Simulation summary

* MoP (molybdenum monophosphide) (#187), germanium diffusing by the vacancy mechanism, substitutional on the P site, paired with a P vacancy, chemical potentials limited by the elemental phases or spontaneous vacancy formation, competing compounds neglected: optB86b-vdW on r2SCAN geometries (remark: the same calculation in r2SCAN missed its lab check; diffusion in real samples may be far faster) E<sub>a</sub> for diffusion, equilibrium c<sub>v</sub>, Mo-rich 3.64 eV, E<sub>a</sub> for diffusion, equilibrium c<sub>v</sub>, P-rich 5.01 eV
* a-In–Ga–Zn–O with cation ratio In:Ga:Zn = 1:1:4, O atom (bonded to 1 In and 3 Zn; 2.96 Å from the defect) at an O vacancy (charge 0; the missing O was bonded to 4 Zn; nearest metals Zn at 1.6 Å, Zn at 1.9 Å, Zn at 1.9 Å, Zn at 3.0 Å and In at 3.6 Å): LAK on r2SCAN geometries (remark: such values missed their lab check; a learned potential made the glass) ¹⁷O quadrupolar coupling constant C_Q 1.65 MHz
* Si(100)-(2×1):H,NH<sub>2</sub> (one of each per dimer, NH<sub>2</sub> at the same end of every dimer in a row), band of the Si-N stretch of NH2 bonded to Si (4 modes per cell) at the reacting site before the step N-H* + MoO2Cl2 → N-MoO2Cl* + HCl, 1.2 nm² per periodic cell: GGA-PBEsol (remark: not checked against measurements; rough, from few k-points) sum of the two in-plane components of the infrared intensity per cell 130 km/mol
* clean InN(10-10), reaction GeH4(g) → GeH3* + H* (dissociative adsorption; GeH3 goes to the In atom and H to the N atom) at two bonded surface atoms (bare In and bare N), 1.61 nm² cell: RPBE//r2SCAN+rVV10 (remark: r2SCAN+rVV10 missed its lab check on barriers; the saddle may be that of another motion) activation barrier relative to an intermediate 1.16 eV, E<sub>TS</sub> relative to separated reactants 0.33 eV, E<sub>a</sub>,rev 2.33 eV
* amorphous Ga-Zn oxide (Ga:Zn = 1:1), O atom (bonded to 1 Ga and 3 Zn; 3.76 Å from the defect) at interstitial H (charge +1; as a hydroxyl; nearest metals Zn at 2.3 Å, Ga at 2.3 Å, Zn at 2.4 Å, Ga at 2.6 Å and Ga at 2.6 Å): r²SCAN (remark: such values missed their lab check; a learned potential made the glass) ¹⁷O quadrupolar coupling constant C_Q 2.07 MHz, η<sub>Q</sub> 0.89
* missing In atom near the Al<sub>2</sub>O<sub>3</sub>/InP(001) interface, In-terminated on the InP side, 9.4 Å into the InP from interface 2, the lower cation-terminated (001) face of InP against Al2O3, at a site bonded to 4 P: TASK (remark: one site in one model; a metastable level in HSE06; the same calculation in HSE06 missed its lab check) trap energy E<sub>T</sub> − E<sub>V</sub> for the -2/-3 transition, with respect to the InP valence band 0.87 eV
* first activated complex formed as HF splits the zirconium–oxygen bond of Zr(OH)<sub>2</sub>F-OZr(OH)<sub>3</sub> (a cluster mimicking ZrO<sub>2</sub>) in aqueous solution, 3 further explicit waters, etchant at 1 mol/L, a path on which the metal first binds the new group; at this point: Zr-F forms: ωB97M-V/SMD//B3LYP-D4 Wiberg bond index (WBI) for the Zr-O bond to the departing group 0.93, partial charge on the central Zr from IAO population analysis 1.80 e, IAO-derived partial atomic charge on the O being displaced -0.81 e, bond order (Wiberg) of the nascent Zr–F bond 0.06
* near-interface N_O after H addition in a stack of amorphous Al<sub>2</sub>O<sub>3</sub> on (001)-oriented bixbyite In<sub>2</sub>O<sub>3</sub>, in bixbyite In<sub>2</sub>O<sub>3</sub>, 2.5 Å from interface 1: HISS (remark: one site in one model; one charge is only metastable; the passivant doesn't stay bonded at the defect; includes a wider rearrangement of the stack; an unsure charge correction; its depth differs with its charge; the same calculation in HSE06 missed its lab check) ε(+4/+3) above E<sub>V</sub> of bixbyite In<sub>2</sub>O<sub>3</sub> 3.60 eV